DFT results

Formula & Space group & Method & Remark & E_form [eV/atom] \\
\hline
Co₃PdGeSi & Pmma, no. 51 & DFT-PBEsol & doubtful: it includes the strain energy of another functional's geometry & -0.29 \\
SnZnO₂ & P2₁/m, no. 11 & DFT (LDA) & - & -1.34 \\
GeZrO₄ & Pc, no. 7 & DFT-PBEsol & - & -2.64 \\
Al₄RhPt₃ & R3, no. 146 & TPSS & - & -0.99 \\
Mn₂Lu₂O₅ & Pbam, no. 55 & PBE+U & - & -2.97 \\
Co4V2O9 & P-3c1 & PBE+U & - & -1.78 \\
CuRhTi₂ & P4/mmm, no. 123 & DFT-r2SCAN & doubtful: it includes the strain energy of another functional's geometry & -0.43 \\
AuK₂AsCl₆ & Fm3̄m, no. 225 & PET-MAD-S 1.6 (machine-learned potential) & - & -1.23 \\
Ga₃AlIr₄ & Im3̄m, no. 229 & LAK & - & -0.60 \\
Hf₂SSe₂Te & Cm, no. 8 & DFT (LDA) & doubtful: it includes the strain energy of another functional's geometry & -1.28 \\
PbAg₂GeO₄ & P3̄m1, no. 164 & DFT-r2SCAN & - & -0.64 \\
GeSi11 & P3m1 & DFT-r2SCAN & - & 0.02 \\
PdSeS & P2₁/c, no. 14 & optB86b-vdW & doubtful: it includes the strain energy of another functional's geometry & -0.30 \\
Cd₃PtSe₃Te & P4/mmm, no. 123 & PET-MAD-S 1.6 (machine-learned potential) & - & -0.36 \\
MoZnCa₂O₆ & I4/m, no. 87 & DFT-r2SCAN & - & -2.59 \\
MnIrSr₄O₈ & P4/mmm, no. 123 & PBE+U & - & -2.53 \\